{"compound": "freestanding (101)-oriented ZrO2 thin film 8 cation layers thick, cut from the ferroelectric orthorhombic Pca2_1 phase", "system": "polar axis c, with 1 × (3 O replaced by 2 N) on each face per 37 Å² cell, faces named by its polarization as cut", "method": "r²SCAN+rVV10", "remark": "not checked against measurements; the film left that phase as it relaxed, and what it became depends on the search", "mean bond length in cation layer 7 (counted from the polarization's positive face) [Å]": 2.160, "mean bond length in cation layer 8 (counted from the polarization's positive face) [Å]": 2.072}